Calculated properties

Within TASK on r2SCAN geometries, GaAlAs2 (P-4m2) with Si on 3.12% of the Ga sites (3.4×10²⁰ cm⁻³) (ordered alloy, periodic array of neutral dopants, at the undoped r2SCAN lattice, no spin-orbit coupling) (remark: not checked against measurements) is found to have an Ω$_{cell}$ × rms electron–dopant matrix element M$_{kk}$′ for k and k′ 1.11 Å⁻¹ apart at 0.00 eV from the band edge of 140 eV Å³.